{"compound": "LaAuInGa2", "space_group": "C2", "method": "r2SCAN", "cell parameter a [Å]": 6.260, "lattice constant b [Å]": 11.25, "unit-cell parameter c [Å]": 4.391, "density [g cm⁻³]": 8.853, "mean nearest-neighbor separation [Å]": 2.723, "average distance from Au to its 5 nearest neighbors [Å]": 2.638}